Simulation summary

Q: What does vdW-DF-cx give for a two-dimensional structure of Bi1 Sb2 Sc1 Se2 Te4 (remark: doubtful)?
A: The IP is 5.5 eV.

Task: estimate the PBEsol result for the (11-20) surface plane of Cd1 Pb1 Te2 (R-3m) (6.6 Å film).
Answer: IP 4.6 eV

Q: What does BLYP give for the (1 1 0) surface plane of anatase HfO₂ (5.6 Å film)?
A: The IP is 6.4 eV.

Experimentally, AlSb (F-43m) has an ionisation energy of 5.2 eV.
Q: What does PBEsol give for the (10-10) surface of wurtzite AlSb (P63mc) (11.3 Å film)?
A: The IP is 4.9 eV.

Q: What does PBE give for the (0 1 0) surface plane of Ge1 O4 Sn1 (Cmmm) (10.0 Å film)?
A: The IP is 7.2 eV.

Q: What does PBE give for the (1 0 0) surface plane of Al1 Ga1 P2 (P-4m2) (9.7 Å film)?
A: The IP is 5.5 eV.

Task: estimate the PBE result for the (11-20) surface plane of Al1 Cu2 In1 Se4 (P-3m1) (3.9 Å film).
Answer: IP 5.7 eV

Task: estimate the r2SCAN result for a two-dimensional structure of As1 Cl3 I3 Sb1 (remark: doubtful).
Answer: IP 7.1 eV

Measurements on SnO2 (P42/mnm) find an ionisation energy of 7.9 eV (valence band maximum relative to vacuum).
Q: What does PBEsol give for the (001) surface of rutile SnO2 (P42/mnm) (9.6 Å film)?
A: The IP is 6.6 eV.

Q: What does LDA give for a sheet of CrBr3 (R-3) (1 layer)?
A: The IP is 6.3 eV.

Q: What does AM05 give for the (1 0 1) surface plane of In1 K1 Te2 (I4/mcm) (8.5 Å film)?
A: The IP is 4.6 eV.

As measured, SiO2 (amorphous) has an ionisation energy of 9.4 eV.
Task: estimate the HSE06@PBE result for the (0001) surface plane of quartz (SiO₂) (P3₂21) (9.2 Å film).
Answer: IP 9.8 eV